DFT results

DFT (r2SCAN) predicts that Cr1 Ni2 Pt3 (Cmmm) has a shortest Ni–Pt bond length of 2.62 Å and a shortest Cr–Pt bond length of 2.66 Å.
r2SCAN+rVV10 gives Br4 Ga1 In1 K2 (P2/m) an absolute value of the nuclear quadrupole coupling constant of gallium of 0.506 MHz and a highest pure quadrupole resonance frequency of gallium of 0.254 MHz.
DFT (r2SCAN) gives TcO2F (Imma) a small-sphere absorption in water over the 400–700 nm range of 48 μm²/μm³ and a small-sphere absorption in water over the 700–1350 nm range of 9.5 μm²/μm³.
r2SCAN shifted to the HSE06 gap gives O8 Pu2 Sr1 (C2/m) a refractive index at 589 nm for light polarized at 45° to a of 2.02, a refractive index (589 nm, 33° from c) of 2.12 and an index of refraction along b at a wavelength of 589 nm of 2.68.
DFT (r2SCAN) gives Ba3 Ga2 Pt2 (Immm) an ε$_2$ at 3 eV excluding the intraband (Drude) term of 7.7 and an ε$_2$ at 5 eV excluding the intraband (Drude) term of 6.1.
r2SCAN+rVV10 predicts that Cu1 Fr1 Pu1 S3 (Cmcm) has a mean Bader basin volume V$_{Bader}$ of Fr of 40.1 Å3, a mean Bader basin volume V$_{Bader}$ of Cu of 13.4 Å3, a mean Bader basin volume V$_{Bader}$ of Pu of 18.5 Å3 and a mean Bader basin volume V$_{Bader}$ of S of 29.0 Å3.
DFT (r2SCAN) predicts that Ag5 Bi1 (Cmmm) has a number of electrons in occupied 4d states per Ag atom of 9.9, an E$_F$-referenced center of mass of the occupied Ag 4d partial DOS of -4.76 eV, a number of electrons in occupied 6s states per Bi atom of 1.9, an E$_F$-referenced center of mass of the occupied Bi 6s partial DOS of -11.08 eV, a number of electrons in occupied 6p states per Bi atom of 3.8 and an E$_F$-referenced center of mass of the occupied Bi 6p partial DOS of -3.26 eV.
DFT (r2SCAN) predicts that Ge1 Sc1 (Pnma) has a small-sphere absorption in water over the 400–700 nm range of 12 μm²/μm³ and a small-sphere absorption in water over the 700–1350 nm range of 7.3 μm²/μm³.